First-principles data

Al7BN8 (#8), C_Al center, chemically ordered alloy, 4b site, 4 N neighbors, mean bond length 1.90 Å
functional: HSE06 hybrid DFT
minimum C–N interatomic distance in charge state -3: 1.29 Å
off-centre displacement of the C atom at charge -3: 1.93 Å